TiSi2 [Cmcm], off-center F on Si's site, the 4c Si site whose nearest neighbor is Si at 2.38 Å / LAK + defect scattering theory (remark: not checked against measurements) / isotropic average of the dilute-limit defect resistivity per at.% 59.4 μΩ cm per at.%